According to r2SCAN+rVV10, P4/nmm PbClF(001) on Fm-3m BaSe(100) has an interfacial work of separation of 0.376 J m⁻², a minimum atom–atom distance between film and substrate of 2.82 Å and an interface dipole of 1.21 eV.
According to r2SCAN+rVV10, Cmcm InVO4(010) on P4/nbm BaAl2Te4(100) has an interfacial work of separation of 1.02 J m⁻², a minimum atom–atom distance between film and substrate of 1.79 Å and an interface dipole of 1.63 eV.
According to r2SCAN+rVV10, the tetragonal La<sub>2</sub>BiO<sub>2</sub> (101)/cubic Na<sub>2</sub>Te (110) interface (remark: this method failed a lab check: work of separation) has an interfacial work of separation of 0.625 J m⁻².
According to r2SCAN+rVV10, P42/mnm MgF2(110) on I4/mmm Bi2O2Se(101) has an interfacial work of separation of 0.420 J m⁻², a minimum atom–atom distance between film and substrate of 1.99 Å and an interface dipole of 1.08 eV.